First-principles data

According to DFT-r2SCAN, cubic Au1 Mg1 Pd1 Sn1 (F-43m, no. 216) has a free-carrier plasma frequency of 6.61 eV, a root-mean-square Fermi velocity of 10.8 ×10⁵ m/s and a figure of merit ρ_0λ of 12.3 ×10⁻¹⁶ Ω m².
According to DFT-r2SCAN, orthorhombic Mn3 Zn5 (Cmmm, no. 65) has a free-carrier plasma frequency of 4.19 eV, a root-mean-square Fermi velocity of 4.88 ×10⁵ m/s, a figure of merit ρ_0λ of 14.8 ×10⁻¹⁶ Ω m², an ω_p,min of 3.46 eV, a maximum plasma energy ħω_p of 5.04 eV and a figure of merit ρλ along the optimal transport axis of 9.75 ×10⁻¹⁶ Ω m².
According to DFT-r2SCAN, HfV2Ni4As4 (Pm) has a free-carrier plasma frequency of 1.13 eV, a root-mean-square Fermi velocity of 1.46 ×10⁵ m/s, a figure of merit ρ_0λ of 61.3 ×10⁻¹⁶ Ω m², an ω_p,min of 0.56 eV, a maximum plasma energy ħω_p of 1.43 eV and a figure of merit ρλ along the optimal transport axis of 41.5 ×10⁻¹⁶ Ω m².
At the DFT-r2SCAN level, orthorhombic F5 Na2 Zn1 (Immm, no. 71) shows a free-carrier plasma frequency of 1.68 eV, a root-mean-square Fermi velocity of 2.44 ×10⁵ m/s, a figure of merit ρ_0λ of 45.9 ×10⁻¹⁶ Ω m², an ω_p,min of 0.24 eV, a maximum plasma energy ħω_p of 2.22 eV and a figure of merit ρλ along the optimal transport axis of 26.7 ×10⁻¹⁶ Ω m².